Computed values

Ge4SSeTe2 (C2/m) / r2SCAN / ρ 5.773 g/cm3 / mean NN distance 2.813 Å / unit-cell parameter a 13.40 Å / lattice parameter b 4.066 Å / lattice parameter c 7.043 Å / ∠(a, c) of the conventional cell 100.1 °
SrGa$_2$PtO$_6$ (R-3) / r2SCAN / ρ 6.280 g/cm3 / mean NN distance 2.017 Å / unit-cell parameter a 5.176 Å / lattice parameter c 17.72 Å / mean bond length between the Ga site and its 3 nearest neighbours 1.950 Å
FeIn$_{12}$ (Im-3) / r2SCAN / ρ 7.469 g/cm3 / mean NN distance 3.074 Å / unit-cell parameter a 8.606 Å / mean bond length between the In site and its 11 nearest neighbours 3.212 Å
PuSi (Fm-3m) / PBEsol (remark: not the ground state) / ρ 9.771 g/cm3 / mean NN distance 2.849 Å / unit-cell parameter a 5.698 Å / min. NN distance for Pu 2.849 Å; vs lab value: PuSi (orthorhombic, B27 (FeB type), Pnma): density = 10.15 g/cm³ (calculated from lattice constants, X-ray)
AgHg$_2$InSe$_4$ (Ama2) / r2SCAN / ρ 6.757 g/cm3 / mean NN distance 2.618 Å / unit-cell parameter a 8.644 Å / lattice parameter b 8.670 Å / lattice parameter c 12.33 Å
Ni2Nb2Si3Ge (P4mm) / r2SCAN / ρ 7.042 g/cm3 / mean NN distance 2.551 Å / unit-cell parameter a 2.892 Å / lattice parameter c 12.97 Å / mean bond length between the Nb site and its 14 nearest neighbours 2.909 Å
NbSe$_2$ (I4$_1$/a) / r2SCAN / ρ 5.847 g/cm3 / mean NN distance 2.495 Å / unit-cell parameter a 17.76 Å / lattice parameter c 7.227 Å / mean bond length between the Se site and its 3 nearest neighbours 2.608 Å; vs lab value: NbSe2 (2H, P63/mmc): density = 6.3 g/cm³
Ti$_3$C (Pnma) / r2SCAN / ρ 4.840 g/cm3 / mean NN distance 2.213 Å / unit-cell parameter a 5.645 Å / lattice parameter b 7.395 Å / lattice parameter c 5.116 Å / mean bond length between the Ti site and its 2 nearest neighbours 2.250 Å
K$_6$Na$_6$BiP$_3$ (Cm) / r2SCAN / ρ 2.286 g/cm3 / mean NN distance 3.127 Å / unit-cell parameter a 22.26 Å / lattice parameter b 5.284 Å / lattice parameter c 9.123 Å / ∠(a, c) of the conventional cell 114.1 °
Y3Ni2Cu3 (P-62m) / r2SCAN / ρ 6.553 g/cm3 / mean NN distance 2.659 Å / unit-cell parameter a 6.599 Å / lattice parameter c 3.862 Å / mean bond length between the Cu site and its 10 nearest neighbours 2.863 Å
NiSn$_2$ (I4/mcm) / r2SCAN / ρ 8.709 g/cm3 / mean NN distance 2.749 Å / unit-cell parameter a 6.375 Å / lattice parameter c 5.557 Å / mean bond length between the Ni site and its 10 nearest neighbours 2.755 Å
W2ZrS5Te (P3m1) / r2SCAN+D3(BJ) / ρ 6.749 g/cm3 / mean NN distance 2.498 Å / unit-cell parameter a 3.352 Å / lattice parameter c 18.88 Å / mean bond length between the Zr site and its 6 nearest neighbours 2.525 Å
MgGaSbS (R3m) / HSE06 / ρ 3.921 g/cm3 / mean NN distance 2.472 Å / unit-cell parameter a 4.210 Å / mean bond length between the Mg site and its 4 nearest neighbours 2.604 Å
AgGaOS (P2$_1$/c) / r2SCAN / ρ 5.140 g/cm3 / mean NN distance 2.095 Å / unit-cell parameter a 9.150 Å / lattice parameter b 5.275 Å / lattice parameter c 6.043 Å / ∠(a, c) of the conventional cell 91.14 °
Cr$_3$Ir$_{13}$ (Amm2) / r2SCAN (remark: doubtful: two programs disagree under PBEsol) / ρ 19.75 g/cm3
FeNi2Ag (P4/mmm) / PBEsol / ρ 9.590 g/cm3 / mean NN distance 2.481 Å / unit-cell parameter a 2.626 Å / lattice parameter c 7.056 Å / mean bond length between the Ni site and its 12 nearest neighbours 2.586 Å
Ti2Co7 (C2/m) / r2SCAN (remark: doubtful) / ρ 7.822 g/cm3 / mean NN distance 2.343 Å / unit-cell parameter a 4.444 Å / lattice parameter b 8.276 Å / lattice parameter c 6.274 Å / ∠(a, c) of the conventional cell 110.7 °
CSc$_2$ (P-3m1) / r2SCAN / ρ 3.113 g/cm3 / mean NN distance 2.284 Å / unit-cell parameter a 3.329 Å / lattice parameter c 5.664 Å / mean bond length between the Sc site and its 3 nearest neighbours 2.284 Å
Pd$_2$Ge$_3$Si (Aem2) / r2SCAN / ρ 7.494 g/cm3 / mean NN distance 2.545 Å / unit-cell parameter a 5.903 Å / lattice parameter b 11.66 Å / lattice parameter c 5.906 Å / mean bond length between the Pd site and its 9 nearest neighbours 2.626 Å
YRh2GaGe (P4/nmm) / PBEsol / ρ 8.428 g/cm3 / mean NN distance 2.571 Å / unit-cell parameter a 4.081 Å / lattice parameter c 10.34 Å / mean bond length between the Ge site and its 5 nearest neighbours 2.435 Å
Sc$_6$ZrSnO$_2$ (Cm) / r2SCAN / ρ 4.554 g/cm3 / mean NN distance 2.312 Å / unit-cell parameter a 10.38 Å / lattice parameter b 6.312 Å / lattice parameter c 5.698 Å / ∠(a, c) of the conventional cell 90.06 °
MgCdScN (P21/m), Pm order with 56% unlike pairs / r2SCAN / ρ 4.595 g/cm3 / mean NN distance 2.361 Å
Ti$_2$Nb$_2$IrCu (P4/mmm) / r2SCAN / ρ 9.400 g/cm3 / mean NN distance 2.702 Å / unit-cell parameter a 3.099 Å / lattice parameter c 9.884 Å / mean bond length between the Nb site and its 12 nearest neighbours 2.877 Å
YScSi (I4/mmm) / PBEsol / ρ 4.058 g/cm3 / mean NN distance 2.897 Å / unit-cell parameter a 4.167 Å / lattice parameter c 15.26 Å / mean bond length between the Y site and its 13 nearest neighbours 3.351 Å
La2TaNbO8 (Pnc2), at 12 GPa / r2SCAN / ρ 6.986 g/cm3 / mean NN distance 1.958 Å / mean bond length between the La site and its 6 nearest neighbours 2.407 Å
Y$_3$Sc$_3$B$_2$N$_8$ (R3m) / HSE06 / ρ 5.080 g/cm3 / mean NN distance 2.192 Å / unit-cell parameter a 3.179 Å / lattice parameter c 59.97 Å / mean bond length between the B site and its 6 nearest neighbours 2.056 Å
HfGeSi2O8 (I-4m2) / PBEsol / ρ 5.962 g/cm3 / mean NN distance 1.699 Å / unit-cell parameter a 6.360 Å / lattice parameter c 5.993 Å / mean bond length between the Ge site and its 8 nearest neighbours 2.107 Å
Sc2MnAlO6 (R3) / r2SCAN / ρ 4.293 g/cm3 / mean NN distance 1.955 Å / unit-cell parameter a 5.143 Å / lattice parameter c 13.57 Å / mean bond length between the Mn site and its 6 nearest neighbours 2.031 Å
Cs4Pd2Te3Se (Cmc21), Cm order with 50% unlike pairs / HSE06 / ρ 5.381 g/cm3 / mean NN distance 2.915 Å / unit-cell parameter a 8.053 Å / lattice parameter b 14.04 Å / lattice parameter c 13.17 Å
PdTa$_2$O$_6$ (P4$_2$/mnm) / r2SCAN / ρ 8.678 g/cm3 / mean NN distance 2.002 Å / unit-cell parameter a 4.811 Å / lattice parameter c 9.330 Å / mean bond length between the Pd site and its 6 nearest neighbours 2.209 Å
Zr$_2$Ta$_2$CN$_3$ (Imm2) / PBEsol / ρ 10.61 g/cm3 / mean NN distance 2.216 Å / unit-cell parameter a 3.062 Å / lattice parameter b 11.39 Å / lattice parameter c 5.371 Å / mean bond length between the Ta site and its 6 nearest neighbours 2.250 Å
Eu$_2$CuAu$_3$Pb$_4$ (C222) / PBEsol / ρ 11.61 g/cm3 / mean NN distance 2.879 Å / unit-cell parameter a 6.687 Å / lattice parameter b 11.42 Å / lattice parameter c 6.692 Å / mean bond length between the Pb site and its 5 nearest neighbours 2.783 Å